Calculated properties

Task: estimate the r2SCAN result for MgZnS2 [Pmc21] (at 300 K).
Answer: lattice component of thermal conductivity (κl) 14 W/(m K), lattice thermal conductivity κl in the absence of isotopic disorder 15 W/(m K), lattice thermal conductivity at a grain size of 100 nm 6.7 W/(m K), phonon thermal diffusivity Dph 8.2 mm²/s, isochoric heat capacity per unit volume 1.74 MJ/(m³ K) and heat-capacity-weighted anharmonic linewidth (% of frequency) 1.0

Q: What does r2SCAN give for cooperite (PtS) (T = 300 K)?
A: The κL along a is 76 W/(m K), the κ_lat (b axis) is 76 W/(m K) and the lattice thermal conductivity along the c axis is 73 W/(m K).

Q: What does r2SCAN give for orthorhombic Ba2Cu3O5 [Cmmm, #65] (T = 300 K)?
A: The lattice component of thermal conductivity (κl) is 5.0 W/(m K), the lattice thermal conductivity κl in the absence of isotopic disorder is 5.0 W/(m K), the lattice thermal conductivity at a grain size of 100 nm is 3.5 W/(m K), the phonon thermal diffusivity Dph is 2.1 mm²/s, the isochoric heat capacity per unit volume is 2.38 MJ/(m³ K) and the heat-capacity-weighted anharmonic linewidth (% of frequency) is 2.8.

Q: What does r2SCAN give for TmAl3(BO3)4 [R32] (at 600 K)?
A: The κL along a is 5.0 W/(m K), the κ_lat (b axis) is 5.0 W/(m K) and the lattice thermal conductivity along the c axis is 4.8 W/(m K).

Q: What does r²SCAN+rVV10 give for Mg2P2Se6 [C2/m] (at 600 K)?
A: The κL along a is 3.5 W/(m K), the κ_lat (b axis) is 3.2 W/(m K) and the lattice thermal conductivity along the c axis is 0.99 W/(m K).

Task: estimate the r2SCAN result for monoclinic BaRh(PO4)2 [C2/m, #12] (T = 600 K).
Answer: κL along a 1.3 W/(m K), κ_lat (b axis) 1.8 W/(m K) and lattice thermal conductivity along the c axis 0.77 W/(m K)

Task: estimate the r2SCAN result for orthorhombic Sr2Sb2O7 [Imma, #74] (T = 600 K).
Answer: κL along a 2.2 W/(m K), κ_lat (b axis) 2.3 W/(m K) and lattice thermal conductivity along the c axis 2.1 W/(m K)

Q: What does r²SCAN+rVV10 give for cubic Ag3VTe4 [P-43m, #215] (T = 300 K)?
A: The lattice component of thermal conductivity (κl) is 1.8 W/(m K), the lattice thermal conductivity κl in the absence of isotopic disorder is 1.8 W/(m K), the lattice thermal conductivity at a grain size of 100 nm is 1.1 W/(m K), the phonon thermal diffusivity Dph is 1.4 mm²/s, the isochoric heat capacity per unit volume is 1.27 MJ/(m³ K) and the heat-capacity-weighted anharmonic linewidth (% of frequency) is 2.3.

Task: estimate the r²SCAN+rVV10 result for tetragonal ordered Hg0.5Zn0.5Te [I-42d, #122] (T = 300 K).
Answer: κL along a 1.0 W/(m K), κ_lat (b axis) 1.0 W/(m K) and lattice thermal conductivity along the c axis 1.1 W/(m K)

Task: estimate the r²SCAN+U result for trigonal Cu2FeAlO4 [P-3m1, #164] (T = 300 K).
Answer: κL along a 24 W/(m K), κ_lat (b axis) 24 W/(m K) and lattice thermal conductivity along the c axis 42 W/(m K)

Q: What does r²SCAN+rVV10 give for CsAu3S2 [P-3m1] (at 300 K)?
A: The κL along a is 0.76 W/(m K), the κ_lat (b axis) is 0.76 W/(m K) and the lattice thermal conductivity along the c axis is 0.44 W/(m K).

Task: estimate the r2SCAN result for monoclinic LiHoW2O8 [P2/c, #13] (T = 300 K).
Answer: lattice component of thermal conductivity (κl) 1.5 W/(m K), lattice thermal conductivity κl in the absence of isotopic disorder 1.5 W/(m K), lattice thermal conductivity at a grain size of 100 nm 1.4 W/(m K), phonon thermal diffusivity Dph 0.58 mm²/s, isochoric heat capacity per unit volume 2.56 MJ/(m³ K) and heat-capacity-weighted anharmonic linewidth (% of frequency) 5.3

Q: What does r2SCAN give for wolframite-type ScTaO4 [P2/c, #13] (T = 600 K)?
A: The κL along a is 4.8 W/(m K), the κ_lat (b axis) is 3.4 W/(m K) and the lattice thermal conductivity along the c axis is 5.8 W/(m K).

Task: estimate the r²SCAN+rVV10 result for tetragonal Rb5CuO2Te [P4/mmm, #123] (T = 300 K).
Answer: lattice component of thermal conductivity (κl) 1.1 W/(m K), lattice thermal conductivity κl in the absence of isotopic disorder 1.1 W/(m K), lattice thermal conductivity at a grain size of 100 nm 0.81 W/(m K), phonon thermal diffusivity Dph 0.87 mm²/s, isochoric heat capacity per unit volume 1.21 MJ/(m³ K) and heat-capacity-weighted anharmonic linewidth (% of frequency) 5.3

Q: What does r2SCAN give for hexagonal LaSeF [P-6m2, #187] (T = 300 K)?
A: The κL along a is 7.5 W/(m K), the κ_lat (b axis) is 7.5 W/(m K) and the lattice thermal conductivity along the c axis is 6.8 W/(m K).

Q: What does r²SCAN+rVV10 give for rhombohedral HgInPSe [R3m, #160] (T = 300 K)?
A: The lattice component of thermal conductivity (κl) is 1.8 W/(m K), the lattice thermal conductivity κl in the absence of isotopic disorder is 1.8 W/(m K), the lattice thermal conductivity at a grain size of 100 nm is 1.5 W/(m K), the phonon thermal diffusivity Dph is 1.3 mm²/s, the isochoric heat capacity per unit volume is 1.44 MJ/(m³ K) and the heat-capacity-weighted anharmonic linewidth (% of frequency) is 4.6.

Task: estimate the r2SCAN result for Ga4B6O15 [R3] (at 600 K).
Answer: κL along a 2.6 W/(m K), κ_lat (b axis) 2.6 W/(m K) and lattice thermal conductivity along the c axis 5.7 W/(m K)

Task: estimate the r2SCAN result for monoclinic Gd2GeO5 [P21/c, #14] (T = 300 K).
Answer: κL along a 1.7 W/(m K), κ_lat (b axis) 2.4 W/(m K) and lattice thermal conductivity along the c axis 2.5 W/(m K)

Q: What does r2SCAN give for orthorhombic LiNdTi2O6 [Pmc21, #26] (T = 300 K)?
A: The κL along a is 4.4 W/(m K), the κ_lat (b axis) is 4.3 W/(m K) and the lattice thermal conductivity along the c axis is 4.3 W/(m K).

Q: What does r2SCAN give for tetragonal CdZnSi2P4 [I-4, #82] (T = 300 K)?
A: The κL along a is 16 W/(m K), the κ_lat (b axis) is 16 W/(m K) and the lattice thermal conductivity along the c axis is 15 W/(m K).

Q: What does r2SCAN give for chalcopyrite MgSiP2 (T = 300 K)?
A: The κL along a is 27 W/(m K), the κ_lat (b axis) is 27 W/(m K) and the lattice thermal conductivity along the c axis is 26 W/(m K).

Q: What does r²SCAN+rVV10 give for Y2MgTe4 [C2/m] (at 300 K)?
A: The κL along a is 1.9 W/(m K), the κ_lat (b axis) is 2.9 W/(m K) and the lattice thermal conductivity along the c axis is 2.2 W/(m K).

Task: estimate the r2SCAN result for monoclinic TlSrF5 [C2/c, #15] (T = 300 K).
Answer: κL along a 1.7 W/(m K), κ_lat (b axis) 1.2 W/(m K) and lattice thermal conductivity along the c axis 1.5 W/(m K)

Q: What does r2SCAN give for monoclinic NaAlMo2O8 [C2/c, #15] (T = 300 K)?
A: The lattice component of thermal conductivity (κl) is 1.7 W/(m K), the lattice thermal conductivity κl in the absence of isotopic disorder is 1.7 W/(m K), the lattice thermal conductivity at a grain size of 100 nm is 1.6 W/(m K), the phonon thermal diffusivity Dph is 0.80 mm²/s, the isochoric heat capacity per unit volume is 2.16 MJ/(m³ K) and the heat-capacity-weighted anharmonic linewidth (% of frequency) is 4.3.